DFT results

According to transition-state theory on r²SCAN+rVV10, tetrakis(dimethylamido)hafnium adsorbed on a full inhibitor layer of HCOOH (bound by HCOOH + OH* → CHO2* + H2O; 6.7 per nm²), less one molecule per cell, on amorphous HfO2 surface with an OH density of 6.7 nm⁻² (surface cell area 1.19 nm²) (remark: not checked against measurements; one patch of a glass that a learned potential made; with estimated vibrations) has an Arrhenius desorption activation energy of the intact molecule at 250 °C of 1.17 eV, a log10 of the prefactor of molecular desorption in s⁻¹ at 250 °C of 23.8, a log10 k_des (k_des in s⁻¹) for desorption of the intact molecule at 150 °C of 9.9 and a log10 k_des (k_des in s⁻¹) for desorption of the intact molecule at 250 °C of 12.5.